Si2O3S2 (C2/c, #15)
functional: DFT (r2SCAN)
magnetic moment: 0.0 Bohr magnetons per atom

Al4Ga7CuTi4 (Immm, #71)
functional: DFT (r2SCAN)
magnetic moment: 0.0 Bohr magnetons per atom

Ga2N (Cm)
functional: DFT (r2SCAN)
magnetic moment: 0.0 Bohr magnetons per atom

Ti2ZnO4 (R3m, #160)
functional: DFT (r2SCAN)
magnetic moment: 0.0 Bohr magnetons per atom